DFT results

compound; symmetry; system; expt.; method; remark; calculated band gap [eV]
L12 Cu3Au; Pm-3m, #221; -; band gap = 0 eV (a metal, no gap); DFT (PBE); -; 0.00
In2AlAs3; P3m1; on the lattice of In2AlSb3; -; B3LYP; doubtful: the k-mesh, or the interpolation on it, may be too coarse; 0.66